Simulation summary

Calculations on a freestanding sheet of ordered SnSe0.5S1.5 [P-3m1] (3 layers) with PBE+D3(BJ) (remark: doubtful) yield a directionally averaged hole effective mass (harmonic mean) of 0.501 mₑ.
Calculations on Bi2Sb2Se3Te3 [Cm] with RPBE+D3 (remark: doubtful: the gap is so narrow that the bands may be inverted) yield a directionally averaged hole effective mass (harmonic mean) of 0.098 mₑ.